Calculated properties

| Formula | Space group | System | Method | Remark | Result |
|---|---|---|---|---|---|
| CaLa₂Cu₃ | P4/mmm, no. 123 | - | rev-vdW-DF2 | - | density of electronic states g(E) within roughly 0.4 eV on either side of the Fermi level 0.883 states/eV per atom |
| HfPdCu(110) surface | I4mm, no. 107 | 11.9 Å film | HISS | - | work function φ 4.42 eV |
| Ta₂WMoS₈ | P3m1, no. 156 | neutral Mo-on-Ta antisite defect (site 1 of 2), 48-atom cell, from the pure elements | rVV10 | - | defect formation enthalpy ΔHf 0.48 eV |
| Na₄BaAs₂ | R3̄m, no. 166 | - | DFT-PBEsol | - | minimum optical phonon frequency ω_min at the Γ point (imaginary modes negative) 63.27 cm^-1 |
| WRh₂(101) surface | I4₁/amd, no. 141 | 7.6 Å film | DFT-PBEsol | - | surface energy γ 3.36 J m⁻² |
| Mg₅Zn₂In | Fmmm, no. 69 | Au on the In site, 1 in 4 | DFT-HSE06 | - | density of electronic states g(E) within roughly 0.4 eV on either side of the Fermi level 0.311 states/eV per atom |
| Ta₃W₂N₅ | P6̄m2, no. 187 | neutral Ta-on-W antisite defect, 40-atom cell | DFT-HSE06 | - | density of electronic states g(E) within roughly 0.4 eV on either side of the Fermi level 0.284 states/eV per atom |
| InAl₃Te₄ | P6₃mc, no. 186 | Bi on the Te site (site 1 of 4), 1 in 24 | rVV10 | - | substitution energy 1.46 eV |
| KHgS(001) surface | C2/m, no. 12 | 21.3 Å film | PBE0@PBE | - | electron affinity 1.49 eV |
| Pt5PdAg2 | Fmmm | - | PET-OMat-S (machine-learned potential) | - | volume per atom 16.0 Å³/atom |
| Pd6Ga8Al | R-3 | neutral Pd vacancy, 30-atom cell, from the pure elements | DFT-HSE06 | doubtful: it includes the strain energy of another functional's geometry | defect formation enthalpy ΔHf 2.20 eV |
| YAu | Cmcm | (100) surface, 9.2 Å film | DFT-r2SCAN | - | theoretical VBM–CBM gap 0.00 eV |